rev-vdW-DF2 run on N₂H₄* decomposition to 2 NH₂* on the (110) surface of molybdenum already carrying 2.3 cyclopentadienyl (Cp) groups per square nanometer, supercell area of 1.75 nm² (remark: this method missed its lab check on clean surfaces' barriers) finished: intrinsic activation energy of the surface step, from the adsorbed reactant = 0.21 eV, activation barrier for the back reaction starting from separately adsorbed products = 3.05 eV
RPBE//rev-vdW-DF2 run on bond scission of adsorbed RuCl(CO) that gives Ru(CO)* and Cl* on ruthenium (0001) finished: intrinsic activation energy of the surface step, from the adsorbed reactant = 0.41 eV